Relaxed structures from a DFT study of Mn on Al's site at the Al core of the perfect 60° dislocation in AlAs (F-43m)

They can include metastable forms and reference structures, such as a clean host or a free molecule. Learned potentials proposed many of the starting structures, and made any amorphous part.

The defect in the dipole's cell (Al287As288Mn, net moment 4 μB), relaxed in r2SCAN:
576
Lattice="18.933 -19.7561 -0.9002 22.6942 19.7561 0.4501 0 0 16.0645" pbc="T T T"
As 24.805 -0.42 -0.215
Al 27.044 0.48 -0.23
As 23.025 -3.695 -0.003
Al 18.328 -2.874 -0.021
Al 25.34 -2.862 0.009
As 20.884 -6.987 0.149
Al 23.194 -6.166 0.127
As 16.087 -3.751 0.069
As 20.667 -16.875 0.204
Al 23.04 -16.039 0.203
As 23.204 -13.568 0.228
Al 25.564 -12.772 0.242
As 25.621 -10.278 0.217
Al 20.939 -9.453 0.212
As 27.974 -6.917 0.189
Al 16.26 -6.196 0.216
As 30.361 -3.422 0.18
Al 16.128 -16.055 0.255
As 16.283 -13.599 0.315
Al 18.589 -12.749 0.256
As 18.632 -10.29 0.259
Al 27.963 -9.439 0.255
Al 30.312 -5.99 0.253
Al 14.056 -9.502 0.378
As 14.002 -7.073 0.389
Al 11.623 -3.021 0.42
As 11.117 -0.64 0.353
As 11.765 -10.325 0.5
Al 32.908 -2.762 0.452
Al 9.457 -6.389 0.615
As 40.483 -0.438 0.603
Al 35.982 0.428 0.637
As 7.139 -7.08 0.719
As 9.449 -4.004 0.749
As 33.597 -0.367 0.694
As 36.511 2.853 0.76
Al 5.166 -2.845 0.883
Al 32.121 3.912 0.869
Al 34.459 7.017 0.879
Al 1.224 0.445 1.047
As 29.846 2.987 0.963
As 32.131 6.312 0.969
As 5.744 -0.43 1.079
Al 8.184 0.337 1.08
As 8.855 2.756 1.132
Al 27.591 7.038 1.12
Al 29.84 10.262 1.085
As 11.33 6.012 1.235
As 13.672 9.458 1.249
As 27.543 9.47 1.178
Al 11.358 3.463 1.253
As 25.319 6.192 1.304
Al 13.661 6.936 1.305
As 20.679 9.451 1.333
Al 16.019 10.278 1.314
Al 22.986 10.295 1.299
As 16.089 12.765 1.315
As 23.046 12.752 1.328
Al 25.354 13.607 1.282
As 16.25 2.844 1.437
Al 25.442 3.753 1.407
As 18.408 6.155 1.378
Al 20.715 6.989 1.368
Al 18.449 13.569 1.351
As 18.658 16.033 1.408
As 25.537 16.061 1.366
Al 21.035 16.885 1.412
As 14.415 -0.527 1.533
As 23.205 2.856 1.486
Al 18.559 3.689 1.471
Al 16.657 0.392 1.644
As 21.35 -0.438 1.744
As 28.257 -0.382 1.817
Al 23.612 0.422 1.754
As 19.516 -3.713 2.009
Al 21.796 -2.878 1.979
As 24.401 -6.976 2.15
Al 19.702 -6.17 2.15
As 26.62 -3.657 2.059
Al 14.914 -2.917 2.058
Al 28.969 -2.776 2.129
Al 30.262 0.888 2.08
As 17.217 -16.903 2.249
Al 19.55 -16.036 2.217
Al 22.052 -12.742 2.235
As 22.105 -10.273 2.222
Al 24.435 -9.456 2.216
As 17.42 -7.014 2.224
Al 26.728 -6.138 2.176
As 19.723 -13.575 2.257
Al 15.181 -12.746 2.335
As 29.123 -10.322 2.28
Al 17.486 -9.464 2.271
As 31.482 -6.886 2.288
As 15.198 -10.308 2.372
Al 12.859 -6.274 2.414
Al 33.866 -6.138 2.419
As 12.738 -3.855 2.411
Al 10.624 -9.547 2.53
As 34.038 -3.657 2.466
Al 36.476 -2.868 2.521
As 10.6 -7.144 2.599
As 37.041 -0.445 2.634
Al 39.41 0.42 2.62
Al 32.686 0.677 2.745
Al 6.053 -6.226 2.751
Al 8.447 -3.111 2.794
Al 35.49 3.782 2.776
As 6.134 -3.79 2.865
As 33.184 3.065 2.869
As 35.577 6.206 2.869
Al 28.758 3.863 3.042
Al 31.02 7.088 3.008
As 9.013 -0.736 3.103
As 2.299 -0.411 3.05
Al 4.678 0.441 3.084
As 5.245 2.872 3.108
Al 7.678 3.628 3.137
As 28.735 6.276 3.123
As 30.99 9.497 3.076
As 7.787 6.122 3.156
Al 10.16 6.905 3.225
Al 12.507 10.336 3.241
Al 26.417 10.299 3.204
As 12.664 2.732 3.293
As 14.882 6.132 3.335
Al 24.169 7.015 3.318
As 17.191 9.447 3.33
As 24.124 9.463 3.297
Al 19.521 10.273 3.342
As 26.444 12.741 3.268
Al 21.922 13.582 3.345
Al 13.132 0.267 3.441
As 26.592 2.894 3.403
Al 14.99 3.645 3.407
As 21.887 6.164 3.38
Al 17.212 6.97 3.374
As 19.592 12.739 3.356
As 22.132 16.041 3.411
Al 24.471 16.915 3.388
As 19.766 2.861 3.504
Al 22.044 3.709 3.483
As 17.884 -0.439 3.698
Al 20.153 0.415 3.716
As 24.816 -0.438 3.797
Al 27.04 0.486 3.773
As 23.021 -3.708 4.014
Al 18.329 -2.873 3.997
Al 25.331 -2.871 4.029
Al 23.19 -6.172 4.144
As 16.089 -3.748 4.086
As 20.668 -16.874 4.216
Al 23.041 -16.038 4.217
As 23.204 -13.567 4.243
As 25.62 -10.278 4.233
Al 20.937 -9.456 4.228
As 20.881 -6.992 4.166
As 27.973 -6.918 4.206
Al 16.264 -6.192 4.233
As 30.36 -3.424 4.197
Al 16.125 -16.054 4.263
As 16.283 -13.599 4.329
Al 18.589 -12.75 4.271
Al 25.564 -12.772 4.258
As 18.631 -10.291 4.274
Al 27.963 -9.44 4.272
Al 30.311 -5.991 4.272
Al 14.065 -9.493 4.396
As 14.007 -7.066 4.406
Al 11.623 -3.017 4.437
As 11.117 -0.637 4.369
As 11.777 -10.311 4.518
Al 32.908 -2.763 4.467
Al 9.46 -6.383 4.632
As 40.485 -0.438 4.62
As 7.14 -7.07 4.737
As 33.602 -0.37 4.715
Al 35.985 0.428 4.653
As 9.45 -3.999 4.765
As 36.506 2.855 4.765
Al 5.167 -2.847 4.897
Al 32.175 3.936 4.927
Al 34.482 7.034 4.902
As 29.917 3.089 5.03
As 32.163 6.336 4.996
As 5.744 -0.431 5.095
Al 8.184 0.337 5.095
Al 1.224 0.446 5.063
As 8.855 2.756 5.149
Al 29.844 10.274 5.107
Al 27.586 7.061 5.161
As 27.544 9.486 5.196
Al 11.358 3.464 5.27
As 11.33 6.013 5.252
As 25.326 6.188 5.317
Al 13.66 6.936 5.323
As 13.671 9.458 5.267
As 20.68 9.451 5.349
Al 16.019 10.277 5.331
Al 22.987 10.294 5.313
As 16.089 12.763 5.331
As 23.047 12.752 5.343
Al 25.356 13.604 5.292
Al 25.453 3.745 5.409
As 18.409 6.156 5.394
Al 20.717 6.989 5.384
Al 18.449 13.568 5.368
As 18.658 16.033 5.425
As 25.538 16.059 5.38
Al 21.035 16.885 5.428
As 14.415 -0.525 5.548
As 16.249 2.845 5.454
As 23.214 2.858 5.502
Al 18.557 3.69 5.489
Al 16.657 0.393 5.66
As 21.367 -0.435 5.762
As 28.263 -0.355 5.831
Al 23.632 0.424 5.77
As 19.519 -3.712 6.026
Al 21.799 -2.876 5.995
As 26.625 -3.649 6.076
Al 14.915 -2.914 6.074
Al 28.971 -2.755 6.143
Al 30.26 0.93 6.063
Al 19.554 -16.035 6.229
As 22.107 -10.271 6.238
Al 24.437 -9.453 6.233
As 17.423 -7.012 6.24
As 24.403 -6.974 6.166
Al 19.705 -6.168 6.167
Al 26.73 -6.131 6.193
As 17.224 -16.903 6.255
As 19.724 -13.574 6.272
Al 22.053 -12.741 6.251
As 29.122 -10.321 6.297
Al 17.491 -9.461 6.288
As 31.48 -6.883 6.307
Al 15.192 -12.743 6.354
As 15.205 -10.304 6.389
Al 12.863 -6.269 6.431
Al 33.865 -6.138 6.434
As 12.738 -3.851 6.427
Al 10.631 -9.539 6.547
As 34.037 -3.66 6.481
Al 36.474 -2.868 6.536
As 10.603 -7.137 6.616
Al 39.41 0.421 6.636
As 37.041 -0.445 6.65
Al 6.053 -6.22 6.769
Al 8.447 -3.108 6.811
Al 32.669 0.691 6.752
Al 35.522 3.783 6.802
As 6.134 -3.786 6.882
As 33.231 3.063 6.902
As 35.593 6.209 6.889
Al 31.032 7.102 7.029
As 9.014 -0.734 7.119
As 2.297 -0.41 7.068
Al 4.678 0.44 7.1
As 5.242 2.872 7.125
Al 28.779 3.894 7.082
As 30.996 9.509 7.095
Al 7.676 3.628 7.153
As 7.786 6.123 7.173
As 28.742 6.304 7.155
Al 10.159 6.906 7.242
Al 26.414 10.31 7.221
As 12.666 2.733 7.311
Al 24.172 7.015 7.329
As 17.192 9.449 7.347
As 24.126 9.464 7.311
Al 12.506 10.338 7.258
As 26.443 12.749 7.284
As 26.61 2.913 7.415
Al 14.993 3.646 7.426
As 14.883 6.133 7.352
As 21.89 6.163 7.394
Al 17.214 6.971 7.39
Al 19.522 10.274 7.358
As 19.593 12.74 7.373
Al 21.923 13.584 7.361
As 22.131 16.042 7.427
Al 24.471 16.915 7.403
Al 13.133 0.268 7.457
As 19.768 2.861 7.52
Al 22.046 3.708 7.494
As 17.885 -0.439 7.712
Al 20.155 0.415 7.726
As 24.852 -0.418 7.821
Al 27.086 0.514 7.818
As 23.03 -3.698 8.03
Al 18.33 -2.872 8.012
Al 25.34 -2.855 8.045
As 16.09 -3.746 8.102
As 20.663 -16.873 8.234
Al 23.038 -16.038 8.234
Al 20.942 -9.451 8.245
As 20.886 -6.987 8.182
As 27.973 -6.912 8.223
Al 16.267 -6.19 8.249
Al 23.195 -6.164 8.16
As 30.357 -3.41 8.215
Al 16.153 -16.054 8.278
As 16.293 -13.597 8.348
As 23.203 -13.567 8.26
Al 25.563 -12.771 8.274
Al 18.595 -12.747 8.288
As 18.636 -10.288 8.292
As 25.62 -10.276 8.25
Al 27.962 -9.436 8.289
Al 30.308 -5.979 8.289
Al 14.07 -9.49 8.411
As 14.01 -7.063 8.422
As 11.118 -0.635 8.386
As 11.783 -10.306 8.534
Al 11.624 -3.014 8.454
Al 32.903 -2.761 8.479
Al 9.461 -6.38 8.649
As 40.478 -0.435 8.64
As 33.593 -0.375 8.711
Al 35.977 0.426 8.666
As 7.141 -7.065 8.755
As 9.451 -3.997 8.783
As 36.551 2.845 8.775
Al 5.167 -2.844 8.914
Al 32.192 3.94 8.938
Al 34.492 7.038 8.917
As 29.935 3.099 9.044
As 32.175 6.341 9.012
As 5.745 -0.429 9.111
Al 8.185 0.338 9.112
Al 1.221 0.446 9.081
Al 29.846 10.279 9.125
As 8.854 2.757 9.165
Al 27.582 7.082 9.182
As 27.542 9.504 9.215
Al 11.358 3.464 9.286
As 11.33 6.013 9.268
As 25.326 6.197 9.333
Al 13.66 6.937 9.339
As 13.671 9.459 9.283
Al 16.019 10.28 9.348
Al 22.987 10.296 9.327
As 16.088 12.767 9.349
Al 25.354 13.608 9.309
Al 25.455 3.754 9.417
As 18.411 6.156 9.41
Al 20.72 6.988 9.398
As 20.681 9.451 9.364
As 23.047 12.753 9.358
Al 18.448 13.571 9.384
As 18.655 16.036 9.443
As 25.537 16.062 9.396
Al 21.032 16.887 9.445
As 16.256 2.846 9.473
As 23.218 2.862 9.516
Al 18.567 3.69 9.508
As 14.416 -0.524 9.564
Al 16.659 0.393 9.674
As 21.363 -0.434 9.772
Al 23.627 0.426 9.775
As 28.329 -0.29 9.892
As 19.52 -3.71 10.042
Al 21.8 -2.874 10.008
As 26.641 -3.625 10.091
Al 14.916 -2.914 10.09
Al 24.44 -9.446 10.249
As 24.41 -6.964 10.182
Al 19.706 -6.166 10.183
Al 26.737 -6.113 10.208
Al 28.985 -2.707 10.167
As 17.221 -16.901 10.285
Al 19.552 -16.035 10.252
As 19.726 -13.573 10.291
Al 22.055 -12.738 10.269
As 22.11 -10.268 10.255
As 29.123 -10.319 10.313
Al 17.493 -9.459 10.305
As 17.424 -7.01 10.257
As 31.48 -6.88 10.32
Al 15.197 -12.738 10.37
As 15.207 -10.302 10.406
Al 12.863 -6.269 10.447
As 12.739 -3.851 10.444
Al 33.864 -6.131 10.452
As 34.031 -3.65 10.501
Al 30.22 1.123 10.458
Al 10.631 -9.539 10.562
As 10.604 -7.137 10.632
Al 36.468 -2.865 10.555
As 37.023 -0.44 10.674
Al 39.399 0.424 10.656
Al 32.67 0.679 10.74
Al 6.053 -6.219 10.786
Al 8.447 -3.108 10.828
Al 35.575 3.789 10.8
As 6.134 -3.784 10.899
As 33.309 3.039 10.866
As 35.6 6.213 10.904
Al 28.763 3.949 11.036
Al 31.035 7.102 11.039
As 9.015 -0.735 11.136
As 2.298 -0.411 11.083
Al 4.678 0.441 11.116
As 5.242 2.873 11.141
As 30.998 9.509 11.113
Al 7.676 3.629 11.169
As 7.786 6.123 11.189
As 28.734 6.342 11.184
Al 26.41 10.318 11.24
As 12.664 2.732 11.326
Al 10.159 6.907 11.257
Al 24.171 7.022 11.343
As 24.123 9.469 11.328
Al 12.507 10.341 11.273
As 26.441 12.755 11.302
As 26.615 2.927 11.43
Al 14.991 3.645 11.439
As 14.883 6.132 11.367
As 21.891 6.165 11.411
Al 17.213 6.971 11.405
As 17.192 9.449 11.362
Al 19.522 10.274 11.373
As 19.593 12.74 11.388
Al 21.923 13.583 11.377
As 22.132 16.041 11.443
Al 24.471 16.915 11.42
Al 13.133 0.266 11.473
As 19.786 2.864 11.544
Al 22.071 3.712 11.518
As 17.886 -0.438 11.727
Al 20.156 0.416 11.74
As 24.815 -0.421 11.833
Al 27.038 0.506 11.805
As 23.028 -3.699 12.045
Al 18.33 -2.872 12.027
As 16.089 -3.749 12.118
Al 25.337 -2.854 12.055
As 20.885 -6.988 12.198
As 27.974 -6.91 12.237
Al 23.194 -6.164 12.175
As 30.36 -3.411 12.231
As 20.666 -16.874 12.253
Al 16.139 -16.055 12.309
Al 23.039 -16.037 12.251
As 23.204 -13.566 12.276
Al 25.564 -12.77 12.29
Al 18.593 -12.748 12.306
As 18.635 -10.289 12.308
As 25.621 -10.275 12.266
Al 20.941 -9.452 12.261
Al 27.963 -9.434 12.303
Al 16.263 -6.194 12.265
Al 30.31 -5.98 12.303
As 16.289 -13.598 12.367
Al 14.06 -9.502 12.427
As 14.005 -7.072 12.438
As 11.118 -0.635 12.403
As 11.77 -10.328 12.548
Al 11.624 -3.015 12.471
Al 32.9 -2.749 12.503
Al 9.461 -6.382 12.665
As 33.562 -0.351 12.747
As 40.48 -0.437 12.652
Al 35.958 0.433 12.693
As 7.141 -7.065 12.772
As 9.45 -3.998 12.799
As 30.04 2.839 12.784
As 36.527 2.852 12.814
Al 5.166 -2.845 12.931
Al 32.228 3.876 12.872
Al 34.466 7.013 12.929
As 32.147 6.283 13.018
As 5.745 -0.43 13.128
Al 8.185 0.337 13.128
Al 1.222 0.446 13.096
Al 29.843 10.28 13.14
As 8.854 2.757 13.181
Al 27.585 7.098 13.22
As 27.538 9.516 13.234
Al 11.358 3.463 13.301
As 11.33 6.013 13.283
As 13.672 9.459 13.298
Al 22.987 10.295 13.346
Al 25.354 13.607 13.329
Al 25.514 3.785 13.446
As 18.409 6.155 13.425
As 25.323 6.216 13.352
Al 13.661 6.937 13.354
Al 20.717 6.989 13.414
As 20.68 9.451 13.38
Al 16.019 10.279 13.363
As 16.089 12.766 13.364
As 23.046 12.752 13.376
Al 18.449 13.57 13.4
As 25.537 16.061 13.414
As 16.251 2.843 13.486
Al 18.56 3.689 13.519
As 18.656 16.035 13.457
Al 21.033 16.886 13.46
As 14.414 -0.529 13.58
As 23.262 2.873 13.552
Al 16.657 0.391 13.69
As 21.357 -0.428 13.791
Al 23.62 0.431 13.794
As 28.253 -0.347 13.878
Al 21.8 -2.87 14.022
As 19.52 -3.709 14.057
As 26.628 -3.642 14.105
Al 14.913 -2.92 14.106
As 24.405 -6.97 14.198
Al 19.704 -6.166 14.198
Al 26.732 -6.127 14.224
Al 28.974 -2.745 14.179
As 17.221 -16.903 14.304
Al 19.553 -16.036 14.269
As 19.725 -13.574 14.307
Al 22.054 -12.74 14.285
As 22.108 -10.27 14.271
As 29.123 -10.32 14.327
Al 17.488 -9.463 14.32
Al 24.438 -9.451 14.265
As 17.422 -7.013 14.273
As 31.482 -6.884 14.334
Al 15.184 -12.746 14.385
As 15.2 -10.308 14.421
Al 30.176 1.002 14.361
Al 12.855 -6.28 14.462
Al 33.865 -6.134 14.467
As 12.736 -3.86 14.459
As 34.036 -3.653 14.513
Al 10.616 -9.561 14.575
As 10.595 -7.155 14.646
Al 36.473 -2.866 14.57
As 37.034 -0.443 14.681
Al 39.406 0.421 14.668
Al 6.052 -6.221 14.803
Al 8.446 -3.109 14.844
Al 32.653 0.693 14.8
Al 35.51 3.781 14.833
As 6.133 -3.786 14.916
As 33.209 3.062 14.919
Mn 28.869 3.754 14.892
As 35.581 6.204 14.921
Al 30.984 7.051 15.038
As 2.298 -0.411 15.099
Al 4.678 0.441 15.132
As 30.981 9.471 15.119
As 9.014 -0.736 15.152
As 5.243 2.872 15.157
Al 7.677 3.629 15.185
As 7.787 6.123 15.204
As 28.702 6.198 15.16
As 12.664 2.73 15.341
Al 10.16 6.906 15.273
As 24.123 9.467 15.348
Al 12.508 10.338 15.288
Al 26.412 10.314 15.265
As 26.441 12.751 15.322
As 14.882 6.131 15.382
As 21.884 6.165 15.428
Al 17.212 6.97 15.421
Al 24.165 7.018 15.368
As 17.192 9.448 15.378
Al 19.522 10.273 15.389
As 19.593 12.74 15.404
Al 21.923 13.582 15.394
Al 24.471 16.915 15.437
Al 13.132 0.265 15.489
As 19.771 2.861 15.55
As 26.643 2.913 15.499
Al 14.99 3.644 15.455
Al 22.05 3.711 15.526
As 22.132 16.041 15.458
As 17.881 -0.44 15.745
Al 20.149 0.415 15.759
